| compound | symmetry | functional | remark | mean distance from the W site to its 4 nearest neighbours [Å] |
|---|---|---|---|---|
| cubic K3WO4F | No. 215 | DFT-HSE06 | doubtful: two programs disagree under PBEsol | 1.779 |
| monoclinic Hf2W2C3 | No. 12 | DFT-r2SCAN | - | 2.128 |